Computed values

a (10-11)-oriented Ag2Al3 surface (space group R-3m) (film 10.2 angstroms in thickness) was studied in GGA-PBEsol, where its workfunction equals 4.31 eV.

Within rev-vdW-DF2, a (001)-oriented Y2HfN3 surface (space group I4/mmm) (film 14.1 angstroms in thickness) is found to have a workfunction of 1.79 eV.

Within r²SCAN, a (100)-oriented IrPtNi2Al4 surface (space group I4mm) (film 10.1 angstroms in thickness) is found to have a workfunction of 4.93 eV.

Within r²SCAN, a (100)-oriented La3As2S surface (space group Immm) (film 8.5 angstroms in thickness) is found to have a workfunction of 2.75 eV.

Within GGA-PBEsol, a (100)-oriented ScPtAg surface (space group P4/nmm) (film 8.7 angstroms in thickness) is found to have a workfunction of 3.86 eV.

Within r²SCAN+SOC, a (001)-oriented Zr6NbRh5 surface (space group Immm) (film 13.7 angstroms in thickness) is found to have a workfunction of 4.05 eV.

a (11-20)-oriented Hf3TiP4 surface (space group P3m1) (film 5.4 angstroms in thickness) was studied in HSE, where its workfunction equals 4.09 eV.

Within r²SCAN, the (11-20) surface of Ba2PtPdGa6 (space group R-3m) (9.8 Å film) (remark: doubtful: the cells may differ in a second way, such as a distortion that only some of them made, so their differences needn't come from the stated change) is found to have a workfunction of 3.83 eV.